Task: estimate the CHGNet 0.3.0 (machine-learned potential) result for Al4AsInSb4 (R3m, rhombohedral) (-1.5% strain applied along the [11-20] axis).
Answer: volume 29.5 A^3/atom

Q: What does r2SCAN give for BaMgO2 (P4/nmm, tetragonal) (at 8 GPa)?
A: The volume is 14.1 A^3/atom.